Calculations on SbCl4F (I-4) with r2SCAN+rVV10 shifted to the HSE06 gap yield a refractive index extrapolated to infinite wavelength of 1.77, an optical permittivity ε_opt of 3.14, a real refractive index (589 nm) of 1.82, a long-wavelength birefringence of 0.108, a birefringence at 589 nm of 0.130 and a Vd of 17.